{"formula": "gaseous Se2", "case": "name: diselenium", "xc": "G0W0@ωB97X-D3(BJ)//ωB97X-D3(BJ)", "remark": "not checked against measurements", "electron binding energy of occupied level 7, numbered downward from the highest with degenerate levels taken together [eV]": 20.0, "electron binding energy of occupied level 8, numbered downward from the highest with degenerate levels taken together [eV]": 23.4, "electron binding energy of occupied level 9, numbered downward from the highest with degenerate levels taken together [eV]": 24.2}
{"formula": "Ge(110) with a single hydrogen atom chemisorbed on each first-layer germanium atom", "case": "etch step (*Ge)(*GeH)2Ge(NH2) + HF(g) → (*Ge)(*GeH)GeF(NH2) + *GeH2 (HF breaking the Ge-Ge chain bond), A_cell = 1.36 nm²", "xc": "r²SCAN+rVV10", "zero-point vibrational energy (ZPVE) correction to the barrier height from the adsorbed state [eV]": -0.17, "ZPE(TS) − ZPE(separated reactants) [eV]": -0.07, "zero-point contribution to the adsorption energy of the reactant [eV]": 0.1, "ΔZPE of reaction, from isolated reactants to product [eV]": 0.01}
{"formula": "wurtzite AlN alloyed with Ca and Ti at 16.7% and 16.7% of the cation sites, respectively", "case": "(0001)-oriented film at -1% epitaxial strain, biaxial, one Al32Ca8Ti8N48 special quasirandom structure, uniform switching through the hexagonal layered (h-BN-type) phase", "xc": "r²SCAN+rVV10", "transition-state cell volume normalised by the number of cation sites [Å³]": 20.60, "axial ratio c/a at the transition state": 1.428, "calculated Eg (at the transition state) [eV]": 0.8}
{"formula": "α-Ga2O3 (R-3c) doped with Zr on 3.12% of the Ga sites (1.3×10²¹ cm⁻³)", "case": "neutral dopants in a periodic supercell, undoped r2SCAN lattice parameters, without SOC", "xc": "LAK on r²SCAN geometries", "remark": "the same calculation in HSE06 missed its lab check", "calculated shift in bandgap energy from the undoped to the doped crystal (host-like band edges) [eV]": 0.129}
{"formula": "ZnInGaO4", "sg": "R3m", "case": "interstitial Al, ordered model, charge +3", "xc": "HSE06 (partly with r²SCAN force constants) + T-matrix", "remark": "not checked against measurements; the defect's scattering is probably a little low; a charged defect's resonance can depend on the cell's size; the real, disordered material conducts heat much less well", "lowest-lying phonon scattering resonance frequency, phase-shift derived, sharp or broad [THz]": 1.6}
{"formula": "α-cristobalite SiO2(101) with a single-silanol density of 4.9 nm⁻²", "case": "band of the Si-O stretch of OH bonded to Si (mixed with the motion of the slab's own bonds; the higher in wavenumber of 2 such; one mode per cell) at the reacting site after the step Ge-O-H* + HfCl4 → Ge-O-HfCl3* + HCl (earlier: GeCl4 binds at O-H and loses Cl as HCl, then H2O replaces the grafted group's Cl with OH, releasing HCl (three times)), 1.6 nm² per periodic cell", "xc": "rev-vdW-DF2", "remark": "not checked against measurements; the product may have lower forms", "IR band intensity per simulation cell (electric field along the surface normal) [km/mol]": 63}
{"formula": "bare (111)-oriented silver surface", "case": "ordered monolayer of the alkyne C6H10 (R-C≡CH → RCC* + ½ H2, R = butyl), molecules packed at 4.63 per nm², 1 to a cell", "xc": "rev-vdW-DF2", "remark": "this kind of calculation missed its lab check", "ML thickness (top atom of uncoated substrate to top atom of film, leaving out H) [Å]": 6.4}
{"formula": "amorphous In-Ga oxide (In:Ga = 3:1)", "case": "O atom (bonded to 2 In and 1 Ga; to 3 In and 1 Ga without the defect; 1.69 Å from the defect) at an O vacancy (charge +2; the missing O was bonded to 2 In and 1 Ga; nearest metals Ga at 2.1 Å, In at 2.5 Å, In at 2.7 Å, In at 3.1 Å and In at 3.2 Å)", "xc": "r2SCAN", "remark": "not checked against measurements; a learned potential made the glass; without the cell's charged background, about 0.2 eV higher per unit of positive charge; with the core hole its sign may differ", "initial-state oxygen 1s core-electron binding energy minus its mean value in the film without defects [eV]": 0.34, "defect-induced initial-state shift in the O 1s binding energy of the same atom [eV]": 0.37}